* Si: the Si(001) surface with 1 B, 1 Cl and 2 Si added, structure 3aa800: PBEsol energy from the start 0.60 eV
* HfO2: monoclinic HfO2 with 3 O added, in charge state −2, structure f79f4e: r2SCAN meta-GGA energy from the start -0.34 eV